Computed values

- Ni₂Cu₃Al₃ (space group P6̄m2, no. 187): EAM (force field) isotropic shear modulus μ (Hill approximation) 19.86 GPa, Hill-averaged Young's modulus 56.02 GPa, second-order elastic constant C11 143.2 GPa, second-order elastic constant C12 117.0 GPa, second-order elastic constant C13 63.90 GPa, second-order elastic constant C33 165.3 GPa
- Co₂PdNi₂ (space group R3̄m, no. 166), (0001) plane strained biaxially by +2%, remaining dimensions unchanged: DFT (PBEsol) density of states within about 0.2 eV of the Fermi energy 1.314 states/eV per atom, near-EF spin polarization -74.53 %, maximum site-projected spin moment 1.803 μB, E(ε) − E(0) 13.98 meV per atom, average in-plane stress (σxx + σyy)/2 (tensile > 0) 9.464 GPa